First-principles data

* BaUS3 (Pnma): r²SCAN+rVV10 ΔEf -2.11 eV atom⁻¹
* Y3Si6N11 (P4bm): r2SCAN ΔEf -1.53 eV atom⁻¹
* Al3CrS6 (R3): r2SCAN ΔEf -1.17 eV atom⁻¹
* BaSn2O3 (C2/c): r2SCAN ΔEf -1.97 eV atom⁻¹
* Ba2Cu2ThSe5 (C2/m): r²SCAN+rVV10 ΔEf -1.68 eV atom⁻¹
* ordered Hg0.8Zn0.2Te (R3m): r²SCAN+rVV10 ΔEf -0.22 eV atom⁻¹
* Ba3ZnO4 (R-3c): r2SCAN ΔEf -2.50 eV atom⁻¹
* Al2MoF9 (P-3m1): r²SCAN+U ΔEf -3.49 eV atom⁻¹
* Pb2CdO2Cl2 (C2/m): r²SCAN+rVV10 ΔEf -1.43 eV atom⁻¹
* euclase (BeAlSiO4(OH)): r2SCAN ΔEf -2.79 eV atom⁻¹ [measured: formation enthalpy = -2533 kJ/mol (euclase, 298 K)]
* ordered CdTe0.2S0.8 (R3m): r²SCAN+rVV10 ΔEf -0.70 eV atom⁻¹
* Ba3Zr2TiO9 (P-3m1): r2SCAN ΔEf -3.53 eV atom⁻¹